Computed values

Task: estimate the LAK with a full core hole on r2SCAN geometries result for an O atom (neighbours Ga at 1.83 Å (which has 4 O), Zn at 1.98 Å (5 O), In at 2.04 Å (5 O)) in non-crystalline InGaZnO₄ (pristine, quenched model 3, 1 eV broadening, energies calibrated against the measured ZnO peak) (remark: not checked against measurements; a learned potential made the glass).
Answer: peak cross-section of the O K-edge absorption (1st of 5 peaks) 0.82 Mb, peak cross-section of the O K-edge absorption (2nd of 5 peaks) 0.81 Mb, peak cross-section of the O K-edge absorption (3rd of 5 peaks) 0.44 Mb, peak cross-section of the O K-edge absorption (4th of 5 peaks) 0.32 Mb and peak cross-section of the O K-edge absorption (5th of 5 peaks) 0.40 Mb